Calculations on CuGeSiP3 (Cc, monoclinic) with hybrid DFT (HSE06) yield a theoretical minimum direct band gap of 0.92 eV.